DFT results

CaLa2InO in P4/mmm, No. 123
functional: PBEsol
density of states within about 0.4 eV of the Fermi level: 0.569 states/eV per atom

HfSn3S6Te2 in P3m1, No. 156
functional: HSE06+D3(BJ)
density of states within about 0.4 eV of the Fermi level: 0.125 states/eV per atom

Co6Zn3Si2Ge in Cmmm, No. 65
functional: r²SCAN
density of states within about 0.4 eV of the Fermi level: 0.539 states/eV per atom
highest zone-centre vibration of the computed cell: 377.8 cm⁻¹
energy of mixing from Co2ZnSi and Co2ZnGe in the P4/mmm structure: 10.78 meV/atom

Zr3Mo in Imma, No. 74
functional: vdW-DF3-opt1
density of states within about 0.4 eV of the Fermi level: 1.282 states/eV per atom

Pd4Pt4Ag in I4/mmm, No. 139
functional: r2SCAN+SOC
density of states within about 0.4 eV of the Fermi level: 1.253 states/eV per atom

Ni2InF8 in C2/m, No. 12
functional: rVV10
remark: not the ground state
density of states within about 0.4 eV of the Fermi level: 0.344 states/eV per atom
spin polarisation near the Fermi level: 34.92 %
largest spin moment on one atom: 1.266 μB

Ti3AlN in Pm-3m
functional: PBEsol
density of states within about 0.4 eV of the Fermi level: 0.984 states/eV per atom
highest zone-centre vibration of the computed cell: 655.4 cm⁻¹

GeSi5C5Sn in P3m1, No. 156, at 20 GPa
functional: MS2
density of states within about 0.4 eV of the Fermi level: 0.111 states/eV per atom

NbRu2In in Fm-3m, No. 225
functional: r²SCAN
density of states within about 0.4 eV of the Fermi level: 0.205 states/eV per atom
highest zone-centre vibration of the computed cell: 229.1 cm⁻¹

Zr4Ta4Se3S in I4mm, No. 107, on the lattice of Ti4Ta4Se3S
functional: r2SCAN+D3(BJ)
density of states within about 0.4 eV of the Fermi level: 0.457 states/eV per atom

Bi3S3Se2 in I4/mmm, No. 139
functional: HSE06+D3(BJ)
remark: doubtful: this method may have relaxed the cell to another structure than the given one
density of states within about 0.4 eV of the Fermi level: 0.258 states/eV per atom

FeCoNi4 in Pmm2, No. 25
functional: PBEsol
density of states within about 0.4 eV of the Fermi level: 1.130 states/eV per atom
spin polarisation near the Fermi level: -54.28 %
largest spin moment on one atom: 2.623 μB

AgAuCuSbSe4 in I-4
functional: PBEsol
density of states within about 0.4 eV of the Fermi level: 0.464 states/eV per atom
shear modulus (Hill average): 12.16 GPa
Young's modulus (Hill average): 34.27 GPa
highest zone-centre vibration of the computed cell: 195.9 cm⁻¹
energy of mixing from Ag2CuSbSe4 and Au2CuSbSe4 in the I-42m structure: 1.551 meV/atom
Poisson's ratio (Hill average): 0.409

Cd3FeCu2O6 in C2/m, No. 12
functional: r²SCAN
density of states within about 0.4 eV of the Fermi level: 0.153 states/eV per atom
spin polarisation near the Fermi level: -8.31 %
largest spin moment on one atom: 2.935 μB

Ti2V3S4Se6 in P3m1, No. 156, on the lattice of Ti2Sn3S4Se6
functional: TASK
density of states within about 0.4 eV of the Fermi level: 0.586 states/eV per atom
spin polarisation near the Fermi level: 76.44 %
largest spin moment on one atom: 1.918 μB

NbCr2 in I4_1/amd, No. 141
functional: HSE06
density of states within about 0.4 eV of the Fermi level: 0.675 states/eV per atom
highest zone-centre vibration of the computed cell: 414.1 cm⁻¹

NbTaC2 in P4mm, No. 99
functional: optB88-vdW
density of states within about 0.4 eV of the Fermi level: 0.325 states/eV per atom

CaYIrRh3 in R3m, No. 160
functional: PBEsol
density of states within about 0.4 eV of the Fermi level: 0.822 states/eV per atom
shear modulus (Hill average): 69.86 GPa
Young's modulus (Hill average): 184.2 GPa
highest zone-centre vibration of the computed cell: 264.5 cm⁻¹
energy of mixing from CaYIr4 and CaYRh4 in the F-43m structure: -5.240 meV/atom
Poisson's ratio (Hill average): 0.319

Zr3HfAl8 in P3m1, No. 156
functional: AM05
density of states within about 0.4 eV of the Fermi level: 0.377 states/eV per atom

Ba6NaCd2In3 in Immm, +2% biaxial strain in the (010) plane, other dimensions held
functional: PBEsol
density of states within about 0.4 eV of the Fermi level: 0.821 states/eV per atom
energy relative to the unstrained cell: 4.748 meV/atom
mean in-plane stress, positive in tension: 0.941 GPa

BaYAg2 in P4/mmm, No. 123
functional: HSE06
density of states within about 0.4 eV of the Fermi level: 0.704 states/eV per atom

Ti3C2Ge in P63/mmc, -1.6% biaxial strain in the (0001) plane
functional: r²SCAN
density of states within about 0.4 eV of the Fermi level: 0.307 states/eV per atom
energy relative to the unstrained cell: 8.585 meV/atom
mean in-plane stress, positive in tension: -7.098 GPa

La2MnO4 in I4/mmm, No. 139, at 16 GPa
functional: PBEsol+SOC
density of states within about 0.4 eV of the Fermi level: 0.210 states/eV per atom
largest spin moment on one atom: 2.622 μB
largest orbital moment on one atom, in size: 0.034 μB

CoSnSi in F-43m, No. 216
functional: LDA
density of states within about 0.4 eV of the Fermi level: 0.452 states/eV per atom
energy of mixing from CoSi2 and CoSn2 in the Fm-3m structure: 169.3 meV/atom

CaLa3Fe4C4 in I4mm, No. 107
functional: HSEsol
density of states within about 0.4 eV of the Fermi level: 0.486 states/eV per atom
energy of mixing from CaFeC and LaFeC in the P4/nmm structure: 7.449 meV/atom

Sn3WSSe7 in Pm, No. 6
functional: r2SCAN+rVV10
density of states within about 0.4 eV of the Fermi level: 0.264 states/eV per atom

Ni8AgAu in P2/m, No. 10
functional: HSE06
remark: doubtful: the cell isn't fully relaxed
density of states within about 0.4 eV of the Fermi level: 0.347 states/eV per atom
spin polarisation near the Fermi level: -41.21 %
largest spin moment on one atom: 1.009 μB
energy of mixing from Ni4Ag and Ni4Au in the R-3m structure: -12.88 meV/atom

MnFeAgAl3 in I4/mmm, No. 139
functional: HSE06
density of states within about 0.4 eV of the Fermi level: 0.246 states/eV per atom
spin polarisation near the Fermi level: -29.15 %
largest spin moment on one atom: 3.711 μB

W8NbMo in P-1, No. 2
functional: r²SCAN
density of states within about 0.4 eV of the Fermi level: 0.416 states/eV per atom
highest zone-centre vibration of the computed cell: 275.6 cm⁻¹
energy of mixing from W4Mo and W4Nb in the I4/m structure: -1.517 meV/atom

ZrTiTa2Si2 in I4mm, No. 107
functional: TM
density of states within about 0.4 eV of the Fermi level: 0.551 states/eV per atom

1T-TiSe2
functional: vdW-DF3-opt2
density of states within about 0.4 eV of the Fermi level: 0.390 states/eV per atom

Sn7Ge6Pb3 in Pm
functional: LDA
density of states within about 0.4 eV of the Fermi level: 0.086 states/eV per atom